Computed values

With DFT (r2SCAN), we obtain for Ra2CeRuO6 (space group Fm-3m) a volumetric mass density of 8.49 g/cm^3, an energy above the convex hull of competing phases of 1 meV per atom and an atomisation energy per atom of 5.72 eV atom⁻¹.
Calculations on Y₂C₃Te (space group C2/m) with r²SCAN+rVV10 yield a volumetric mass density of 4.18 g/cm^3, an energy above the convex hull of competing phases of 257 meV per atom and an atomisation energy per atom of 6.27 eV atom⁻¹.
With DFT (r2SCAN), we obtain for Al₂Ti₄C₃ (space group R3̄m) a volumetric mass density of 4.16 g/cm^3, an atomisation energy per atom of 6.21 eV atom⁻¹ and a Fermi-level density of states of 0.198 per eV per atom.
With r²SCAN+rVV10, we obtain for AlLaN (space group P4/nmm) a volumetric mass density of 5.51 g/cm^3, an energy above the convex hull of competing phases of 167 meV per atom, an atomisation energy per atom of 5.37 eV atom⁻¹ and a Fermi-level density of states of 0.33 per eV per atom.
With r²SCAN+U, we obtain for Ca5ZnFe6Te6O36 (space group P3) a volumetric mass density of 4.83 g/cm^3 and an energy above the convex hull of competing phases of 67 meV per atom.
With DFT (r2SCAN), we obtain for Cs2RbLaF6 (space group P21/c) a volumetric mass density of 4.18 g/cm^3 and an atomisation energy per atom of 4.65 eV atom⁻¹.
With DFT (r2SCAN), we obtain for SrScHf2N4 (space group Imma) a volumetric mass density of 8.80 g/cm^3, an energy above the convex hull of competing phases of 121 meV per atom, an atomisation energy per atom of 6.46 eV atom⁻¹ and a Fermi-level density of states of 0.16 per eV per atom.
With DFT (r2SCAN), we obtain for Y5HfN6 (space group C2/m) a volumetric mass density of 6.99 g/cm^3, an energy above the convex hull of competing phases of -14 meV per atom, an atomisation energy per atom of 6.62 eV atom⁻¹ and a Fermi-level density of states of 0.12 per eV per atom.
With DFT (r2SCAN), we obtain for WB₂ (tungsten diboride) (space group Pmmn) a volumetric mass density of 11.94 g/cm^3, an energy above the convex hull of competing phases of 13 meV per atom, an atomisation energy per atom of 7.14 eV atom⁻¹ and a Fermi-level density of states of 0.14 per eV per atom. When WB2 (hexagonal) is measured, the density is 12.75 g/cm³.
Calculations on Ga₂Cu₂Ca₅As₄S₂ (space group R3̄m) with r²SCAN+rVV10 yield a volumetric mass density of 4.26 g/cm^3, an energy above the convex hull of competing phases of 12 meV per atom and an atomisation energy per atom of 4.21 eV atom⁻¹.
Calculations on Cu₇PbCa₇SrF₃₂ (space group P2) with r²SCAN+U yield a volumetric mass density of 4.29 g/cm^3 and an energy above the convex hull of competing phases of 27 meV per atom.
Calculations on Ni₄CaB (space group P6/mmm) with DFT (r2SCAN) yield a volumetric mass density of 6.48 g/cm^3, an energy above the convex hull of competing phases of -6 meV per atom, an atomisation energy per atom of 4.76 eV atom⁻¹ and a Fermi-level density of states of 0.52 per eV per atom.
With DFT (r2SCAN), we obtain for SnPtTh (space group F4̄3m) a volumetric mass density of 11.55 g/cm^3, an energy above the convex hull of competing phases of -110 meV per atom and an atomisation energy per atom of 6.14 eV atom⁻¹.
Calculations on MoHg₁₁Te₄S₈ (space group P1) with r²SCAN+rVV10 yield a volumetric mass density of 7.52 g/cm^3, an energy above the convex hull of competing phases of 180 meV per atom, an atomisation energy per atom of 2.15 eV atom⁻¹ and a Fermi-level density of states of 0.06 per eV per atom.
With r²SCAN+rVV10, we obtain for GaHg₂Ca₄KC₁₆ (space group P3m1) a volumetric mass density of 3.93 g/cm^3, an atomisation energy per atom of 5.87 eV atom⁻¹ and a Fermi-level density of states of 0.312 per eV per atom.
Calculations on V₂₄Sc₆C₂₅ (space group P4/m) with DFT (r2SCAN) yield a volumetric mass density of 5.25 g/cm^3, an energy above the convex hull of competing phases of 23 meV per atom, an atomisation energy per atom of 6.58 eV atom⁻¹ and a Fermi-level density of states of 0.37 per eV per atom.
With r²SCAN+D4, we obtain for Mo₃Nb₂Te₁₀ (space group C2/m) a volumetric mass density of 7.37 g/cm^3, an energy above the convex hull of competing phases of 31 meV per atom and a Fermi-level density of states of 0.31 per eV per atom.
With optB86b-vdW, we obtain for Al₂RbSbTe₂ (space group P4̄m2) a volumetric mass density of 4.35 g/cm^3 and an energy above the convex hull of competing phases of 36 meV per atom.
Calculations on CuAu-ordered AlInAs₂ with DFT (r2SCAN) yield a volumetric mass density of 4.75 g/cm^3, an energy above the convex hull of competing phases of 14 meV per atom and an atomisation energy per atom of 3.42 eV atom⁻¹.
With DFT (r2SCAN), we obtain for AlZn₂ (space group P3̄m1) a volumetric mass density of 5.85 g/cm^3, an energy above the convex hull of competing phases of 21 meV per atom, an atomisation energy per atom of 2.15 eV atom⁻¹ and a Fermi-level density of states of 0.24 per eV per atom.
With DFT (r2SCAN), we obtain for Ni2Pd5 (space group I4/mmm) a volumetric mass density of 11.21 g/cm^3, an energy above the convex hull of competing phases of 27 meV per atom, an atomisation energy per atom of 4.25 eV atom⁻¹ and a Fermi-level density of states of 1.09 per eV per atom.
With r²SCAN+rVV10, we obtain for KReN2 (space group Cmce) a volumetric mass density of 5.78 g/cm^3, an energy above the convex hull of competing phases of 94 meV per atom, an atomisation energy per atom of 4.94 eV atom⁻¹ and a Fermi-level density of states of 0.12 per eV per atom.
Calculations on Au₃BaCs (space group Pmma) with DFT (r2SCAN) yield a volumetric mass density of 8.82 g/cm^3, an energy above the convex hull of competing phases of 30 meV per atom, an atomisation energy per atom of 3.19 eV atom⁻¹ and a Fermi-level density of states of 0.21 per eV per atom.
With DFT (r2SCAN), we obtain for BiNa₃O₃ (space group I4̄3m) a volumetric mass density of 4.89 g/cm^3, an energy above the convex hull of competing phases of -78 meV per atom and an atomisation energy per atom of 3.57 eV atom⁻¹.